| Formula | Symmetry | Case | Theory | Result |
|---|---|---|---|---|
| (10$\bar{1}$0)-oriented LaPd$_2$Al$_3$ surface | P6/mmm, #191 | - | RPBE | RPBE-calculated carbon adsorption energy ΔE_C* 2.21 eV |
| (10$\bar{1}$3)-oriented WNi$_2$P$_3$ surface | P$\bar{6}$m2, #187 | - | RPBE | RPBE-calculated carbon adsorption energy ΔE_C* 1.88 eV; RPBE-calculated oxygen adsorption energy ΔE_O* -0.65 eV; RPBE adsorption energy of C relative to that of O 2.54 eV |
| Rh4As2P3Te3 | R3 | (10-11) surface | RPBE | RPBE-calculated carbon adsorption energy ΔE_C* 3.62 eV; CH$_3$ adsorption energy using the revised PBE functional of Hammer, Hansen and Nørskov 0.05 eV; RPBE adsorption energy difference ΔE_C − ΔE_CH$_3$ 3.57 eV |
| (111)-oriented half-Heusler ZrRuSb surface | - | - | RPBE | RPBE-calculated carbon adsorption energy ΔE_C* 2.27 eV |
| PrNiP2 | I-4m2 | (110) surface | RPBE | RPBE-calculated carbon adsorption energy ΔE_C* 3.20 eV |
| (001)-oriented Ho$_2$NiBi$_2$ surface | P$\bar{4}$m2, #115 | - | RPBE | RPBE-calculated carbon adsorption energy ΔE_C* 3.98 eV; CH$_3$ adsorption energy using the revised PBE functional of Hammer, Hansen and Nørskov 1.21 eV; RPBE adsorption energy difference ΔE_C − ΔE_CH$_3$ 2.78 eV |
| (100)-oriented RhTe$_2$ surface | Pa$\bar{3}$, #205 | - | RPBE | RPBE-calculated carbon adsorption energy ΔE_C* 4.25 eV; CH$_3$ adsorption energy using the revised PBE functional of Hammer, Hansen and Nørskov 1.09 eV; RPBE adsorption energy difference ΔE_C − ΔE_CH$_3$ 3.16 eV |